GGA-PBE run on tetragonal Cr2ZnO4 (space group I4_1/amd, no. 141), neutral Cr monovacancy (V_Cr), 28-atom supercell, elemental reference states finished: formation enthalpy = 4.2 eV